Crystal & Symmetry & Case & Functional & Remark & Activation energy for N-vacancy-mediated diffusion at equilibrium under Ti-rich conditions, referenced to the most stable site [eV] & Activation energy for N-vacancy-mediated diffusion at equilibrium under N-rich conditions, referenced to the most stable site [eV] \\
\hline
TiN & Fm$\bar{3}$m & Ni in solid solution, Δμ$_{i}$ ≤ 0 and vacancy E$_{f}$ ≥ 0 as the only bounds on the rich limits, no limits from other compounds & PBEsol on r2SCAN geometries & the same calculation in r2SCAN missed its lab check & 2.68 & 9.10 \\